Computed values

Task: estimate the LDA result for trigonal ScHf2B6 (scandium hafnium boride) in P-31m.
Answer: average DOS within approximately ±0.4 eV of the Fermi level 0.177 states/eV per atom